Q: What does TM give for MgTiO3 (space group Cmcm)?
A: The directional harmonic mean hole mass ⟨1/mh*⟩⁻¹ is 0.778 mₑ.

Task: estimate the HSE result for CoCrF6 (space group R-3) (remark: not the ground state).
Answer: highest spin moment of any atom 3.354 μ_B